DFT-r2SCAN run on MgZn7Se8 (F-43m), point defect Ni_{Zn}, an ordered alloy, on the 24g site with 4 Se neighbours at a mean 2.46 Å finished: distance from the Ni atom to its nearest neighbour, Se (charge +1) = 2.37 Å, displacement of the Ni atom from the lattice site (charge +1) = 0.04 Å, distance from the Ni atom to its nearest neighbour, Se (charge 0) = 2.41 Å, displacement of the Ni atom from the lattice site (charge 0) = 0.08 Å, distance from the Ni atom to its nearest neighbour, Se (charge -1) = 2.40 Å, displacement of the Ni atom from the lattice site (charge -1) = 0.06 Å